According to r2SCAN+rVV10, the reaction O-SiH(NMe2)2* + O3 → O-SiH(NMe2)(NMeCH2-OOOH)* (oxidant's insertion; following O-H* + SiH(NMe2)3 → O-SiH(NMe2)2* + HNMe2; the grafted Si is bonded to one O of the surface) on silanol-terminated SiO2(101) in the α-cristobalite structure, αOH = 4.9 OH/nm² (single silanols only) (periodic surface cell, 1.63 nm²) (remark: the saddle covers only a later part of the step; the saddle may be that of another motion) has a zero point energy correction to the activation barrier from the path's start of 0.01 eV and a ZPE(TS) − ZPE(separated reactants) of 0.07 eV.

At the r2SCAN+rVV10 level, the etch step (*Si)SiF3 + HF(g) + HF(g) → *SiH + HF(g) + SiF4(g) (HF breaking the last Si-Si back bond, with a second HF as the proton's relay; once the site has reacted with 2 HF) on H/Si(110) at a coverage of one H on every top-layer Si atom (supercell cross-section 1.25 nm²) shows a vibrational zero-point correction to ΔE‡ with respect to the pre-reaction adsorption complex of -0.18 eV, a ΔZPE (separated reactants → TS) of -0.04 eV and a change in zero-point energy on co-adsorption of the two molecules before they react of 0.14 eV.

At the r2SCAN+rVV10 level, the reaction O-H* + HfCl4 → O-HfCl3* + HCl (first ligand exchange) on Si0.5Ge0.5(100), with OH on each dimer's Si and H on its Ge, on alternate sides of the row (periodic surface cell, 1.22 nm²) (remark: one random arrangement of the alloy) shows a ΔE_ZPE of the intrinsic activation barrier (adsorbed state → TS) of -0.14 eV, a ZPE(TS) − ZPE(separated reactants) of -0.11 eV, a ZPE correction to the adsorption energy of the unreacted adsorbed state of 0.03 eV and a ΔE_ZPE of the overall reaction, from separated reactants to separated products of -0.11 eV.